Computed values

WC predicts that HNSr in I4mm has a volume per atom of 14.0 A^3/atom.

DFT (r2SCAN) gives the Y-Cu-In compound Y2CuIn in Fm-3m a volume per atom of 24.1 A^3/atom.

DFT (r2SCAN) predicts that molybdenum ruthenium silicide (MoRu2Si) in P4/mmm has a volume per atom of 13.4 A^3/atom.

DFT-PBEsol gives ordered MgS0.5Te0.5 in Pmn21 (at 1.5 GPa) a volume per atom of 26.5 A^3/atom.